Computed values

gas-phase reaction Zr(NEtMe)4 → ZrH(NEtMe)3 + MeN=CHMe; ωB97M(2)//PBE0-D3(BJ) (remark: not checked against measurements; the saddle lies below the separated products); single-step barrier height in enthalpy at 298 K 153.2 kJ mol⁻¹
α-quartz silica [P3_221, #154], iridium on the silicon site (IrSi), charge -3, spin 1, about C1 symmetry, nucleus: Ir with 4 O at 1.91 to 2.18 Å and 1 Si at 2.23 Å, part of the defect and with the most spin; HSE06 hybrid DFT (remark: transition-metal guests' couplings missed their lab check; the ground state is unsure; the orbital term is left out, and may be large; the isotropic part lacks core polarization; in a test radical the isotropic part was over 25% off the all-electron value); axial ¹⁹³Ir hyperfine coupling b (A∥ = a + 2b) -14.2 MHz
P63mc GaN containing 1.2×10²¹ cm⁻³ of Be_Ga substitutional defects (2.78% of Ga sites), neutral dopants in a periodic supercell, undoped r2SCAN lattice parameters, without SOC; HSE06 on r²SCAN geometries (remark: this method missed its lab check); theoretical doped-minus-undoped band gap difference using the host-like band edges -0.067 eV
bare α-Al2O3(0001), C atom (bonded to H, C and S; C-C 1.39 Å, C-S 1.70 Å) of intact adsorbed thiophene, coverage 0.73 per nm²; r²SCAN+rVV10; C–H bond length 1.08 angstrom; perpendicular height above the outermost heavy atom of the adsorbate-free substrate 2.6 angstrom